Ba2Cu2ThS5 in C2/m, no. 12
functional: r2SCANh
formation energy per atom: -1.87 eV per atom

UNiBeTe in P21/m, no. 11
functional: r2SCAN+rVV10
formation energy per atom: -0.53 eV per atom

Hf2Ta2O9 in P-1, no. 2
functional: DFT-HSE06
formation energy per atom: -3.23 eV per atom

CaFePH in P4/nmm
functional: DFT-r2SCAN
formation energy per atom: -0.79 eV per atom